Crystal  Symmetry  System  Theory  Remark  Result
Mg2SiO4  Fd-3m  point defect Bi_Mg, 25% Bi doping  PBEsol+D3(BJ)  doubtful: the moment doesn't fit the electron count, so bands are partly filled on this k-mesh  net spin moment of the cell 0.782 μB; largest spin moment on one atom 0.332 μB
TlLiKSb  R3m  -  HSE06  -  formation energy -0.43 eV per atom